DFT results

Formula	Symmetry	Method	Remark	Result
tetragonal Be₂TeSe	#122	r2SCAN	-	magnetic moment 0.00 μB per atom
cubic indium chloride InCl	#215	r2SCAN	-	magnetic moment 0.00 μB per atom
tetragonal sodium silver gallium telluride NaAgGa₂Te₄	#121	HSE06	-	computed minimum direct band gap 0.95 eV
tetragonal zinc aluminum tin nitride ZnAl₂SnN₄	#121	r2SCAN	-	enthalpy of formation -0.83 eV/atom
tetragonal Li₂Zn₃GeP₄ (112)	#121	r2SCAN	may be polar	specific surface energy 0.77 J/m²
BaMgAg4	Cmmm	r2SCAN	-	mean atomic volume 23.3 Å3/atom
hexagonal sodium beryllium oxide Na₆BeO₄	#186	HSE06	-	computed electronic band gap 3.64 eV
cubic sodium lithium phosphide NaLi₁₁P₄	#221	r²SCAN+rVV10	-	bulk elastic modulus 46 GPa